{"compound": "clean Pd(111)", "system": "etch step CF4(g) → CF3 (on 1 Pd) + F (on 3 Pd) (CF4 breaking its C-F bond), lateral cell area of 1.05 nm²", "method": "r2SCAN+rVV10", "remark": "r2SCAN+rVV10's magnetism here may be an artefact", "Bader charge of the reacting Pd atom at the transition state [e]": 0.11, "Bader charge of the reacting C atom at the transition state [e]": 2.11, "Bader charge of the reacting F atom at the transition state [e]": -0.64}